Computed values

Formula	Space group	Theory	Formation energy referenced to the P21 phases of KYSiS4 and KYSiSe4 [meV per atom]
K2Y2Si2SeS7	P1	r²SCAN	3.202